Computed values

Crystal, Case, Theory, Remark, "C 1s BE (vs. E_vac of the adsorbate-free surface, one-point calibration to experiment) [eV]"
"hydroxylated wurtzite ZnO(0001), with 5.6 bridging OH per nm²", "C atom (in C4H10AlO; bonded to H, O and 2 C) of the adsorbed product of the step O-H* + AlMe2(OiPr) → O-AlMe(OiPr)* + CH4, coverage 0.92 per nm²", HSE06 ΔSCF on r2SCAN+rVV10 geometries, "its lab check passed, but had no case like this; the slab has an unscreened polarization field; the slab's own field lowers the top's lines by roughly 0.2 eV against the substrate's; the product may have lower forms", 289.86